First-principles data

LDA gives BaBi2S4 in R-3m a mean atomic volume of 26 Å3/atom.
PBEsol gives Ca3SSe2 in P-3m1 a lowest ω_opt(Γ) (< 0 if imaginary) of 98.81 cm⁻¹, a direction-averaged optical dielectric constant of 5.654, an orientationally averaged refractive index in the long-wavelength limit of 2.378 and a Δn (ne − no) of -0.005.
OFR2 predicts that BAl4Sb5 in Cm has a calculated lowest direct bandgap of 0.717 eV.
PBEsol gives FeZn3Te4 in P-42m an E_f of -0.2 eV per atom.
r2SCAN+SOC predicts that Mg5ZnS2Te4 in P3m1 has a reciprocal of the direction-averaged inverse hole effective mass of 0.430 m₀.
PET-MAD-S 1.6 (machine-learned potential) predicts that In2CuAg in Pm (remark: without LO-TO splitting) has a top zone-centre optical mode of 160 cm⁻¹.
PBEsol predicts that CsLi2TeCl in I4mm has an electron band mass of 0.40 m₀.
PBEsol gives ordered Zn2Sn0.5Si0.5O4 in F-43m a bulk modulus K of 176 GPa.
PET-OMat-S (machine-learned potential) predicts that Sc3RuGa2Al3 in P-62m has a shear modulus (VRH average) of 56.26 GPa, a Young's modulus (Voigt–Reuss–Hill average) of 140.9 GPa, an elastic stiffness constant C11 of 159.8 GPa, an elastic stiffness constant C12 of 49.21 GPa, an elastic stiffness constant C13 of 75.23 GPa and an elastic stiffness constant C33 of 134.8 GPa.
r2SCAN+SOC gives V3Mo3Sb2 in R32 a D(E) averaged from about 0.2 eV below to about 0.2 eV above EF of 0.622 states/eV per atom.
r²SCAN gives Ag2VPO6 in C2/m (remark: without LO-TO splitting) a top zone-centre optical mode of 1064 cm⁻¹.
AM05 predicts that antiperovskite Sr3SnO in Pm-3m (uniaxial strain ∥ [001]: +1.6%) has an E(ε) − E(0) of 1.647 meV/atom and a stress along the uniaxial loading direction (positive for tension) of 1.253 GPa.
HSEsol predicts that ordered Zr0.5Ti0.5NbN2 in Pmmm (with the lattice vectors of ZrTiV2N4) has a calculated bandgap energy of 0.0 eV.
HSE06 gives TiV in Pm-3m (remark: not the ground state; doubtful) a D(E) averaged from about 0.2 eV below to about 0.2 eV above EF of 1.696 states/eV per atom and an average Fermi velocity of 3.925 10⁵ m/s.
PBEsol gives Ca2SnTe3 in P-3m1 an elastic stiffness constant C13 of 31.78 GPa, an elastic stiffness constant C33 of 66.36 GPa, an elastic stiffness constant C44 of 36.71 GPa, a Hill-averaged Poisson ratio of 0.253, a polycrystalline P-wave velocity of 3.836 km/s and a transverse sound velocity vt of the polycrystalline aggregate of 2.207 km/s.
HSE06 gives MgLaAg2Al in I-4m2 a lowest ω_opt(Γ) (< 0 if imaginary) of 80.03 cm⁻¹.